crystal  case  method  remark  energy change from the stoichiometric interface (relative to F2 at 0 K, uncorrected) [eV per F added]
a shorted capacitor of polar (Pca21) Hf0.5Zr0.5O2 (001) between Ta-ended TaN(111) electrodes  8 cation planes thick, ordered alloy, rock-salt TaN strained to fit the film, abrupt single-domain model, polarization counted from cubic fluorite, with 1/2 F added for each outermost cation at its top interface, polarized away from the top interface  LDA on r²SCAN+rVV10 geometries  not checked against measurements; an electrode reconstructed; an electrode reconstructed in the reference capacitor; includes any change in the interface's reconstruction  -4.24